Relaxed structures from a DFT study of an O vacancy near the interface of amorphous SiO2 on β-Ga2O3(-201)

They can include metastable forms and reference structures, such as a clean host or a free molecule. Learned potentials proposed many of the starting structures, and made any amorphous part.

A periodic cell (Ga60O155Si33, charge +2), relaxed in r2SCAN:
248
Lattice="10.5862 0 0 0.3246 10.5813 0 0 0 27.0751" pbc="T T T"
Ga 4.143 6.858 0.311
Ga 8.037 0.614 0.378
Ga 10.314 2.907 0.637
Ga 1.801 4.79 0.686
O 9.825 1.128 0.852
O 3.554 5.195 0.875
O 5.868 7.198 0.915
O 8.099 9.42 0.927
O 1.476 3.055 1.13
O 8.997 6.532 1.066
O 2.103 0.344 1.228
Ga 6.422 8.863 1.313
O 10.798 8.887 1.289
O 7.004 1.66 1.442
O 3.091 8.023 1.405
O 4.169 2.413 1.49
O 6.351 4.505 1.48
O 5.189 10.14 1.533
O 9.143 3.861 1.626
O 0.894 5.989 1.726
Ga 4.607 4.123 2.222
Ga 0.205 0.107 2.278
Ga 5.368 1.242 2.339
Ga 7.495 3.263 2.317
Ga 6.642 6.137 2.338
Ga 9.079 8.494 2.3
Ga 2.525 2.127 2.406
Ga 1.528 7.576 2.428
Ga 3.573 9.637 2.408
Ga 9.75 5.484 2.541
O 7.246 8.027 3
O 0.841 1.553 3.327
O 1.76 9.345 3.339
O 9.581 10.085 3.29
O 3.035 3.705 3.426
O 5.14 5.713 3.415
O 10.091 7.315 3.438
O 3.538 0.774 3.461
O 5.835 2.905 3.473
O 8.014 5.349 3.473
O 6.4 0.144 3.677
O 8.563 2.325 3.711
O 4.571 8.591 3.714
O 0.172 4.436 3.793
O 2.359 6.592 3.832
Ga 8.08 0.636 4.169
Ga 10.278 2.721 4.182
Ga 1.902 4.861 4.229
Ga 4.097 6.911 4.266
Ga 6.241 9.076 4.262
Ga 1.617 9.453 5.215
Ga 3.488 0.971 5.288
Ga 5.657 3.118 5.267
Ga 7.846 5.257 5.299
Ga 10.017 7.348 5.29
O 5.149 1.457 5.92
O 7.33 3.605 5.92
O 1.09 7.825 5.913
O 3.272 9.893 5.889
O 0.117 0.07 5.999
O 9.515 5.704 5.961
O 8.812 8.533 6.042
O 7.941 0.741 6.071
O 2.341 2.178 6.088
O 10.157 2.856 6.079
O 4.513 4.307 6.089
O 1.763 4.968 6.119
O 6.669 6.446 6.073
O 3.932 7.08 6.133
O 6.088 9.199 6.107
Ga 0.762 1.597 7.025
Ga 9.472 10.078 7.018
Ga 6.174 0.394 7.126
Ga 8.368 2.493 7.062
Ga 2.97 3.724 7.089
Ga 10.593 4.58 7.103
Ga 5.13 5.827 7.098
Ga 2.173 6.714 7.099
Ga 7.279 7.965 7.109
Ga 4.312 8.841 7.118
O 9.568 1.251 8.063
O 1.195 3.355 8.148
O 5.54 7.597 8.136
O 7.681 9.71 8.125
O 6.859 1.902 8.219
O 9.035 3.968 8.208
O 3.385 5.479 8.162
O 0.635 6.112 8.16
O 2.778 8.245 8.16
O 4.927 10.393 8.152
O 1.721 0.551 8.319
O 10.471 9.029 8.301
O 3.987 2.698 8.377
O 6.141 4.779 8.38
O 8.297 6.887 8.385
Ga 3.409 1.029 8.848
Ga 10.028 7.324 8.776
Ga 7.844 5.178 8.877
Ga 1.593 9.442 8.853
Ga 5.673 3.097 8.975
Ga 9.421 1.412 9.871
Ga 1.081 3.477 9.995
Ga 3.311 5.584 10.005
Ga 5.418 7.711 9.966
Ga 7.527 9.886 9.97
O 9.229 10.344 10.481
O 0.451 1.867 10.613
O 2.736 3.958 10.64
O 4.977 6.06 10.637
O 7.087 8.184 10.574
O 3.167 1.222 10.69
O 9.966 7.391 10.664
O 1.452 9.501 10.718
O 7.72 5.262 10.791
O 2.23 6.842 10.833
O 4.367 8.94 10.794
O 6.055 0.396 10.881
O 5.644 3.272 10.852
O 10.5 4.675 10.863
O 8.361 2.371 11.211
Ga 8.238 7.098 11.51
Ga 10.36 9.24 11.596
Ga 4.314 0.067 11.673
Ga 0.67 6.232 11.668
Ga 2.826 8.429 11.799
Ga 1.557 0.771 11.896
Ga 8.946 4.197 11.859
Ga 5.899 4.924 11.875
Ga 6.467 1.909 12.028
Ga 3.623 2.922 12.036
O 8.845 8.694 12.574
O 10.473 0.235 12.675
O 3.091 10.09 12.683
Ga 9.195 1.495 12.774
O 4.778 1.592 12.77
O 0.793 7.863 12.821
O 2.01 2.367 12.912
O 4.295 4.519 12.886
O 9.059 5.933 12.866
O 6.652 6.429 12.943
O 1.526 5.197 13.025
O 3.815 7.381 13.145
O 6.904 3.622 13.19
O 7.582 0.754 13.318
O 9.74 3.17 13.267
Ga 0.895 3.575 13.721
Ga 3.161 5.74 13.682
Ga 5.487 7.497 13.943
Ga 8.194 9.641 13.975
Si 8.167 6.551 14.193
Si 0.403 7.843 14.423
O 7.219 8.135 14.501
Si 6.873 3.837 14.846
O 9.51 7.31 14.875
O 0.664 9.36 14.892
O 7.652 5.276 15.099
O 1.471 6.855 15.112
O 0.649 4.17 15.425
O 7.555 2.512 15.523
O 5.382 3.915 15.522
O 8.926 0.125 15.588
O 3.044 5.162 15.642
O 4.861 7.062 15.554
Si 1.387 5.471 15.973
Si 10.875 10.364 16.09
O 0.846 1.144 16.221
O 3.026 2.762 16.317
Si 7.897 1.207 16.41
Si 4.03 4.027 16.4
O 3.798 9.235 16.842
O 6.632 0.347 16.927
Si 4.78 7.925 16.893
Si 1.905 1.974 17.203
O 6.285 8.436 17.256
O 0.839 5.871 17.401
O 0.384 9.477 17.41
O 8.826 1.598 17.652
O 4.29 4.463 17.936
O 2.813 0.963 18.034
O 4.128 7.041 18.082
Si 6.59 9.789 18.084
O 8.079 4.029 18.163
O 1.167 2.928 18.282
Si 3.643 10.052 18.257
O 6.354 5.938 18.711
O 9.002 6.371 18.663
Si 4.754 5.764 18.84
Si 10.618 6.215 18.771
O 5.173 10.128 18.841
Si 8.402 2.608 18.853
Si 0.856 9.151 18.94
Si 7.802 5.354 19.068
O 2.441 9.396 19.134
O 7.846 9.556 19.075
O 0.606 7.608 19.298
O 7.03 2.084 19.54
Si 0.53 3.388 19.723
O 9.66 2.687 19.848
O 0.369 4.994 19.751
O 10.425 10.073 19.801
Si 8.903 9.764 20.31
O 4.251 5.767 20.363
O 7.792 4.907 20.616
O 1.367 3.031 21.027
Si 6.886 1.507 21.069
O 8.053 0.414 21.182
O 5.436 0.831 21.262
O 9.043 8.509 21.319
O 3.266 10.243 21.708
Si 7.243 4.312 22.032
Si 4.341 5.53 21.987
Si 4.081 0.783 22.149
O 3.495 2.269 22.131
O 7.272 2.697 22.075
O 5.684 4.671 22.227
Si 2.286 3.3 22.331
O 2.968 4.763 22.382
O 0.851 8.753 22.514
Si 9.795 8.614 22.769
Si 2.13 9.736 22.817
O 4.483 6.844 22.924
O 8.243 4.89 23.15
O 1.153 0.54 23.304
O 9.256 9.958 23.514
O 9.312 7.299 23.578
O 4.497 0.502 23.683
O 1.419 3.054 23.699
O 3.036 9.156 24.02
Si 8.252 6.182 24.127
O 6.718 6.614 24.252
Si 0.893 1.684 24.39
Si 5.211 7.165 24.374
O 5.517 8.751 24.618
Si 4.379 9.868 24.633
O 9.902 1.576 24.745
Si 8.977 0.216 24.893
O 8.709 5.76 25.607
O 4.282 6.675 25.591
O 7.662 0.699 25.672
O 1.655 1.407 25.813
O 9.926 9.697 25.934
O 4.081 10.444 26.122
O 0.229 7.222 26.313
O 1.81 9.357 26.351
Si 2.263 0.157 26.664
O 0.149 4.639 26.725
Si 0.374 8.771 26.702
Si 9.783 6.03 26.756

A periodic cell (Ga60O155Si33, charge +1, net moment 1 μB), relaxed in r2SCAN:
248
Lattice="10.5862 0 0 0.3246 10.5813 0 0 0 27.0751" pbc="T T T"
Ga 4.112 6.849 0.315
Ga 8.012 0.607 0.374
Ga 10.286 2.902 0.646
Ga 1.778 4.778 0.688
O 9.798 1.122 0.844
O 3.529 5.181 0.866
O 5.84 7.191 0.903
O 8.07 9.41 0.903
O 1.449 3.043 1.126
O 8.98 6.547 1.069
O 2.077 0.331 1.221
Ga 6.394 8.857 1.305
O 10.78 8.883 1.274
O 6.968 1.662 1.416
O 3.054 8.012 1.397
O 4.137 2.403 1.481
O 6.321 4.501 1.466
O 5.155 10.13 1.518
O 9.103 3.873 1.594
O 0.858 5.986 1.701
Ga 4.583 4.111 2.22
Ga 0.177 0.094 2.277
Ga 5.339 1.233 2.331
Ga 7.466 3.258 2.307
Ga 6.612 6.129 2.332
Ga 9.055 8.47 2.273
Ga 2.497 2.117 2.409
Ga 1.493 7.563 2.434
Ga 3.542 9.627 2.409
Ga 9.722 5.474 2.546
O 7.222 8.014 2.978
O 0.811 1.541 3.321
O 1.727 9.333 3.334
O 9.55 10.067 3.264
O 3.01 3.691 3.425
O 5.108 5.701 3.403
O 10.075 7.304 3.422
O 3.505 0.761 3.451
O 5.808 2.9 3.456
O 7.985 5.338 3.459
O 6.382 0.128 3.638
O 8.551 2.306 3.671
O 4.549 8.568 3.685
O 0.154 4.407 3.767
O 2.335 6.562 3.81
Ga 8.058 0.623 4.154
Ga 10.252 2.701 4.202
Ga 1.874 4.84 4.243
Ga 6.216 9.066 4.238
Ga 4.065 6.898 4.262
Ga 1.57 9.448 5.22
Ga 3.427 0.97 5.285
Ga 5.62 3.114 5.256
Ga 7.812 5.247 5.293
Ga 9.984 7.342 5.28
O 5.105 1.443 5.863
O 7.301 3.59 5.884
O 9.489 5.69 5.923
O 1.062 7.807 5.886
O 3.237 9.876 5.856
O 0.081 0.07 6.003
O 7.921 0.734 6.036
O 6.62 6.439 6.032
O 8.777 8.53 5.998
O 2.271 2.172 6.067
O 10.112 2.848 6.084
O 4.471 4.29 6.096
O 1.722 4.96 6.122
O 3.881 7.066 6.118
O 6.052 9.186 6.068
Ga 9.434 10.075 7.019
Ga 6.134 0.382 7.065
Ga 0.716 1.586 7.072
Ga 8.339 2.49 7.069
Ga 2.914 3.702 7.096
Ga 10.535 4.583 7.116
Ga 5.085 5.828 7.092
Ga 2.122 6.708 7.108
Ga 7.246 7.95 7.069
Ga 4.259 8.833 7.101
O 7.664 9.696 8.045
O 9.528 1.253 8.094
O 6.795 1.901 8.111
O 1.143 3.345 8.141
O 5.493 7.586 8.093
O 2.722 8.24 8.147
O 4.901 10.373 8.096
O 8.969 4.007 8.181
O 3.337 5.476 8.171
O 0.581 6.115 8.156
O 1.717 0.521 8.324
O 3.926 2.648 8.345
O 8.255 6.876 8.346
O 10.438 9.005 8.278
O 6.1 4.787 8.363
Ga 9.972 7.32 8.803
Ga 3.41 0.97 8.905
Ga 5.62 3.081 8.878
Ga 7.787 5.193 8.919
Ga 1.541 9.432 8.889
Ga 9.37 1.429 9.949
Ga 5.331 7.75 9.919
Ga 7.498 9.888 9.871
Ga 1.043 3.447 9.996
Ga 3.23 5.597 10.021
O 9.185 10.322 10.448
O 7.014 8.193 10.485
O 6.022 0.49 10.633
O 0.456 1.823 10.596
O 2.699 3.944 10.615
O 3.181 1.178 10.732
O 5.551 3.29 10.733
O 4.906 6.11 10.651
O 9.86 7.364 10.678
O 4.237 8.972 10.673
O 1.355 9.472 10.745
O 10.452 4.631 10.848
O 8.219 2.566 10.901
O 7.603 5.353 10.852
O 2.131 6.827 10.874
Ga 8.133 7.149 11.555
Ga 5.839 4.868 11.744
Ga 0.542 6.215 11.708
Ga 10.226 9.256 11.663
Ga 4.379 -0.001 11.792
Ga 6.537 1.958 11.793
Ga 8.908 4.061 11.823
Ga 2.781 8.438 11.768
Ga 1.526 0.742 11.885
Ga 3.62 2.856 11.96
O 8.6 8.731 12.551
O 10.462 0.195 12.706
O 4.87 1.647 12.686
O 3.049 10.066 12.688
O 4.287 4.503 12.805
O 9.159 5.744 12.849
O 2.016 2.343 12.897
O 0.557 7.864 12.85
O 1.49 5.187 13.019
Ga 7.123 9.795 13
O 7.534 0.917 13.078
O 6.886 3.757 13.095
O 3.761 7.369 13.134
O 9.723 3.021 13.254
O 6.886 6.738 13.272
Ga 9.248 1.266 13.477
Ga 3.16 5.71 13.584
Ga 0.873 3.542 13.666
Ga 5.355 7.776 14.013
Si 8.256 6.259 14.134
Si 10.758 7.878 14.444
O 6.119 9.334 14.402
Si 6.807 3.817 14.759
O 9.234 7.362 14.836
O 0.576 9.348 14.957
O 7.764 5.096 15.14
O 1.184 6.843 15.13
O 9.198 0.594 15.442
O 7.415 2.466 15.425
O 5.337 4.016 15.427
O 0.619 4.107 15.387
O 2.978 5.257 15.574
O 4.936 6.999 15.597
Si 1.303 5.444 15.918
Si 0.375 10.48 16.072
O 1.086 1.134 16.229
O 3.066 2.901 16.34
Si 7.961 1.282 16.364
Si 4.03 4.188 16.353
O 3.915 9.285 16.789
O 6.835 0.287 16.917
Si 4.875 7.953 16.872
Si 2.053 2.018 17.239
O 6.402 8.396 17.236
O 0.823 5.754 17.399
O 10.87 9.664 17.439
O 8.844 1.757 17.613
O 4.349 4.623 17.878
O 3.064 1.063 18.025
Si 6.72 9.751 18.045
O 4.192 7.178 18.135
O 8.018 4.111 18.199
Si 3.77 10.104 18.199
O 1.239 2.888 18.339
O 9.06 6.397 18.743
O 6.384 6.052 18.847
Si 10.68 6.226 18.767
O 5.3 10.107 18.802
Si 8.395 2.688 18.851
Si 4.78 5.873 18.863
Si 0.894 9.229 18.894
O 2.478 9.52 19.016
Si 7.824 5.422 19.137
O 7.949 9.517 19.074
O 0.702 7.654 19.161
O 7.053 2.096 19.542
Si 0.567 3.417 19.736
O 9.666 2.775 19.832
O 0.469 5.034 19.78
O 10.503 10.067 19.881
Si 8.96 9.756 20.326
O 4.217 5.794 20.368
O 7.843 4.926 20.672
Si 6.899 1.499 21.059
O 1.351 3.026 21.065
O 8.064 0.404 21.179
O 5.441 0.831 21.249
O 9.072 8.492 21.33
O 3.268 10.233 21.706
Si 4.338 5.537 21.984
Si 4.09 0.772 22.14
O 3.496 2.256 22.14
O 7.266 2.687 22.079
Si 7.247 4.303 22.053
O 5.686 4.677 22.206
Si 2.292 3.293 22.349
O 2.978 4.753 22.397
O 0.859 8.732 22.548
Si 9.801 8.592 22.787
Si 2.133 9.73 22.822
O 4.479 6.845 22.931
O 8.224 4.855 23.204
O 1.157 0.537 23.301
O 9.25 9.939 23.516
O 9.304 7.276 23.587
O 4.518 0.484 23.67
O 1.429 3.049 23.719
O 3.046 9.154 24.021
Si 8.238 6.169 24.151
O 6.706 6.609 24.255
Si 0.884 1.676 24.39
Si 5.198 7.16 24.387
O 5.513 8.742 24.646
Si 4.384 9.869 24.637
O 9.888 1.571 24.721
Si 8.969 0.21 24.889
O 8.684 5.764 25.635
O 4.261 6.663 25.591
O 7.652 0.692 25.661
O 1.63 1.395 25.817
O 9.93 9.7 25.927
O 4.07 10.462 26.113
O 10.801 7.218 26.301
O 1.81 9.342 26.338
Si 2.249 0.149 26.664
O 10.719 4.634 26.716
Si 0.37 8.765 26.696
Si 9.775 6.03 26.771

A periodic cell (Ga60O155Si33, charge +1, net moment 1 μB), relaxed in r2SCAN:
248
Lattice="10.5862 0 0 0.3246 10.5813 0 0 0 27.0751" pbc="T T T"
Ga 4.101 6.843 0.304
Ga 7.999 0.599 0.376
Ga 10.267 2.895 0.639
Ga 1.762 4.769 0.69
O 9.786 1.112 0.849
O 3.515 5.173 0.855
O 5.825 7.178 0.907
O 8.055 9.4 0.904
O 1.426 3.036 1.132
O 8.971 6.54 1.061
O 2.072 0.334 1.23
Ga 6.38 8.844 1.315
O 10.766 8.887 1.275
O 6.95 1.642 1.425
O 3.039 8.004 1.393
O 4.12 2.386 1.484
O 6.3 4.482 1.469
O 5.142 10.116 1.531
O 9.08 3.858 1.592
O 0.842 5.974 1.709
Ga 4.56 4.097 2.218
Ga 0.155 0.084 2.282
Ga 5.322 1.218 2.342
Ga 7.446 3.241 2.311
Ga 6.588 6.112 2.334
Ga 9.038 8.461 2.276
Ga 2.478 2.1 2.409
Ga 1.482 7.553 2.43
Ga 3.528 9.613 2.415
Ga 9.698 5.463 2.54
O 7.203 8.002 2.983
O 0.795 1.525 3.329
O 1.711 9.318 3.337
O 9.529 10.056 3.274
O 2.985 3.681 3.415
O 5.084 5.684 3.398
O 10.044 7.288 3.427
O 3.492 0.748 3.463
O 5.787 2.878 3.464
O 7.96 5.317 3.46
O 6.361 0.11 3.658
O 8.525 2.287 3.68
O 4.532 8.551 3.694
O 10.711 4.391 3.76
O 2.314 6.551 3.811
Ga 8.035 0.606 4.172
Ga 10.229 2.686 4.197
Ga 1.845 4.826 4.229
Ga 4.046 6.879 4.264
Ga 6.197 9.046 4.257
Ga 1.546 9.423 5.223
Ga 3.417 0.939 5.296
Ga 5.596 3.083 5.265
Ga 7.782 5.217 5.296
Ga 9.945 7.316 5.287
O 5.089 1.417 5.899
O 7.277 3.556 5.897
O 9.46 5.656 5.924
O 1.027 7.782 5.886
O 3.212 9.85 5.87
O 0.046 0.036 6.007
O 6.593 6.412 6.032
O 8.736 8.505 6.009
O 7.885 0.711 6.063
O 2.263 2.141 6.087
O 10.091 2.811 6.08
O 4.443 4.268 6.074
O 1.681 4.923 6.105
O 3.856 7.039 6.116
O 6.022 9.165 6.09
Ga 9.399 10.035 7.032
Ga 6.105 0.356 7.115
Ga 0.688 1.561 7.059
Ga 8.302 2.452 7.08
Ga 2.895 3.686 7.091
Ga 10.515 4.543 7.109
Ga 5.061 5.791 7.092
Ga 2.091 6.674 7.088
Ga 7.211 7.917 7.095
Ga 4.24 8.8 7.113
O 9.492 1.209 8.095
O 3.286 5.424 8.122
O 5.461 7.551 8.099
O 2.701 8.201 8.14
O 7.616 9.669 8.091
O 4.861 10.357 8.132
O 6.781 1.861 8.204
O 1.11 3.311 8.157
O 8.964 3.934 8.191
O 0.555 6.073 8.153
O 1.668 0.491 8.309
O 6.097 4.731 8.339
O 8.246 6.823 8.326
O 10.406 8.96 8.279
O 3.92 2.65 8.362
Ga 9.95 7.273 8.823
Ga 3.348 0.982 8.865
Ga 7.786 5.138 8.901
Ga 1.516 9.39 8.863
Ga 5.601 3.068 8.96
Ga 9.34 1.33 9.931
Ga 5.302 7.646 9.945
Ga 7.447 9.794 9.94
Ga 0.96 3.418 10.02
Ga 3.14 5.53 9.966
O 9.149 10.24 10.444
O 4.83 5.966 10.494
O 7.005 8.083 10.451
O 0.4 1.774 10.595
O 2.633 3.889 10.62
O 3.119 1.17 10.699
O 9.845 7.304 10.695
O 4.245 8.9 10.724
O 1.343 9.44 10.713
O 5.6 3.218 10.831
O 7.672 5.175 10.791
O 2.068 6.782 10.793
O 6 0.297 10.899
O 10.377 4.568 10.937
O 8.305 2.261 11.29
Ga 8.03 7.004 11.589
Ga 10.234 9.158 11.617
Ga 0.528 6.169 11.693
Ga 4.573 10.57 11.699
Ga 5.752 4.905 11.799
Ga 2.723 8.368 11.766
Ga 1.462 0.704 11.898
Ga 6.421 1.852 12.007
Ga 3.533 2.848 12.022
Ga 8.799 4.101 11.971
O 8.662 8.612 12.507
O 6.412 6.45 12.642
O 10.382 0.15 12.667
O 3.006 10.034 12.663
O 4.727 1.553 12.751
O 0.726 7.863 12.833
O 1.93 2.305 12.914
O 4.211 4.44 12.858
O 8.999 5.917 12.946
Ga 9.108 1.374 12.97
O 1.454 5.155 13.015
O 3.732 7.322 13.038
O 6.953 3.649 13.172
O 7.438 0.701 13.358
O 9.69 3.077 13.354
Ga 7.44 9.463 13.529
Ga 3.111 5.719 13.63
Ga 0.849 3.538 13.74
Ga 5.477 7.55 13.789
Si 8.438 6.527 14.415
Si 0.566 7.887 14.468
O 7.369 7.808 14.565
Si 6.971 3.836 14.833
O 0.877 9.382 14.947
O 1.672 6.854 15.05
O 9.775 7.226 15.035
O 7.796 5.222 15.151
O 0.732 4.197 15.443
O 4.817 7.24 15.432
O 7.641 2.518 15.505
O 5.487 3.965 15.505
O 9.244 0.38 15.601
O 3.144 5.156 15.654
Si 1.502 5.495 15.961
Si 0.477 10.441 16.101
O 1.127 1.151 16.288
Si 8.09 1.245 16.395
O 3.21 2.785 16.411
Si 4.167 4.079 16.417
Si 4.833 8.035 16.804
O 6.838 0.336 16.886
O 3.89 9.376 16.852
O 6.363 8.476 17.167
Si 2.093 2.01 17.299
O 0.934 5.954 17.37
O 0.498 9.553 17.436
O 8.893 1.71 17.704
O 4.46 4.558 17.938
O 4.212 7.128 18.006
Si 6.737 9.795 18.021
O 2.999 1.064 18.217
O 8.071 4.132 18.167
O 1.27 2.964 18.321
Si 3.791 10.122 18.307
O 9.116 6.422 18.68
Si 4.846 5.892 18.822
O 6.447 6.116 18.788
Si 10.736 6.278 18.759
O 5.346 10.14 18.836
Si 8.424 2.718 18.862
Si 0.979 9.213 18.948
O 7.986 9.534 19.023
Si 7.876 5.457 19.087
O 2.569 9.444 19.151
O 0.724 7.665 19.3
O 7.053 2.182 19.55
Si 0.596 3.45 19.73
O 0.514 5.063 19.739
O 10.541 10.112 19.837
O 9.691 2.83 19.853
O 4.284 5.884 20.333
Si 8.996 9.803 20.277
O 7.873 4.972 20.628
O 8.097 0.459 21.117
Si 6.929 1.556 21.055
O 1.386 3.06 21.058
O 5.48 0.88 21.284
O 9.096 8.557 21.307
O 3.305 10.289 21.726
Si 4.375 5.59 21.946
Si 7.285 4.357 22.016
O 7.317 2.74 22.076
Si 4.125 0.823 22.169
O 3.533 2.306 22.167
O 5.72 4.724 22.167
Si 2.323 3.341 22.343
O 3.011 4.803 22.347
O 0.878 8.793 22.537
Si 9.817 8.662 22.766
Si 2.156 9.782 22.823
O 4.503 6.883 22.917
O 8.26 4.932 23.157
O 1.178 0.589 23.303
O 9.275 10.016 23.495
O 9.308 7.357 23.581
O 4.539 0.524 23.702
O 1.459 3.1 23.72
O 3.056 9.194 24.026
Si 8.257 6.227 24.127
O 6.718 6.639 24.254
Si 0.917 1.725 24.398
Si 5.21 7.186 24.38
Si 4.397 9.897 24.65
O 5.523 8.767 24.652
O 9.925 1.607 24.757
Si 8.993 0.248 24.891
O 8.707 5.798 25.604
O 4.268 6.68 25.579
O 7.672 0.727 25.661
O 1.671 1.43 25.82
O 9.917 9.697 25.912
O 4.079 10.466 26.135
O 0.23 7.226 26.314
O 1.797 9.375 26.337
Si 2.255 0.169 26.67
O 10.706 4.633 26.716
Si 0.365 8.779 26.694
Si 9.778 6.039 26.762
